Q: What does HSE06 on r2SCAN geometries give for an O atom (bonded to 3 In and 1 Ga; 2.99 Å from the defect) at an O vacancy (charge +2; the missing O was bonded to 1 In and 2 Ga; nearest metals Ga at 1.8 Å, In at 2.3 Å, Ga at 2.7 Å, Ga at 2.8 Å and In at 3.2 Å) in amorphous In-Ga oxide (In:Ga = 1:1) (remark: such values missed their lab check; a learned potential made the glass; includes a lasting rearrangement of the glass)?
A: The ¹⁷O NMR quadrupolar coupling parameter C_Q is 2.29 MHz.

Q: What does HSE06 on r2SCAN geometries give for an O atom (bonded to 3 In; to 4 In without the defect; 1.92 Å from the defect) at interstitial H (charge -1; as a hydroxyl; nearest metals In at 2.6 Å, In at 2.6 Å, In at 2.6 Å, In at 2.8 Å and In at 3.1 Å) in amorphous InGaO_x (In/Ga = 3/1) (remark: such values missed their lab check; a learned potential made the glass; it may ionize in a larger cell; metals trap two of the electrons, and in HSE06 such forms are almost never as stable as charge +1; includes a lasting rearrangement of the glass; the sign means little, as η is near 1)?
A: The ¹⁷O NMR quadrupolar coupling parameter C_Q is -3.47 MHz.

Task: estimate the LAK on r2SCAN geometries result for an O atom (bonded to 3 In at 2.06 to 2.11 Å) in non-crystalline In–Ga–Zn oxide with [In]:[Ga]:[Zn] = 4:2:3 (pristine, quenched model 6) (remark: such values missed their lab check; a learned potential made the glass).
Answer: ¹⁷O NMR quadrupolar coupling parameter C_Q 4.16 MHz

Task: estimate the LAK on r2SCAN geometries result for an O atom (bonded to 1 In and 2 Zn at 1.91 to 2.06 Å) in low-density a-InGaZnO$_4$ model with ρ = 4.75 g·cm⁻³ (pristine, quenched model 5) (remark: such values missed their lab check; a learned potential made the glass).
Answer: ¹⁷O NMR quadrupolar coupling parameter C_Q 4.95 MHz